First-principles data

monoclinic ZrO$_2$ in P2$_1$/c, missing O atom complexed with substitutional Ta on the Zr site (VO–TaZr), charge +1, on the O site with 4 Zr at 2.15 to 2.27 Å, atom: Zr with 6 O at 2.05 to 2.25 Å, 2.2 Å from the defect
functional: HSE06 ΔSCF on r2SCAN geometries
remark: such values missed their lab check, which had only other elements
Zr 3d binding energy shift with respect to the pristine bulk: -0.76 eV

amorphous ZrO2 between TiN(001) electrodes with 5.2 more O per nm², Zr atom (bonded to 6 O at 2.08 to 2.25 Å and 1 N at 2.72 Å; 1.9 Å from the defect's centre; 2.7 Å into the amorphous ZrO2 from the electrode's outer plane) at an O vacancy (2.0 Å into the amorphous ZrO2 from the electrode's outer plane) in a stack
functional: LAK ΔSCF on r2SCAN geometries
remark: atoms' shifts narrowly missed their lab check; one small model of the interface; includes a wider rearrangement of the stack; atoms move off their sites; the defect has rebonded away from its first site; a final state screened by an electron from the metal, up to 1 eV under the poorly screened one; without the defect, a final state screened by an electron from the metal, up to 1 eV under the poorly screened one
change in the same atom's Zr 3d binding energy on introducing the defect: 0.05 eV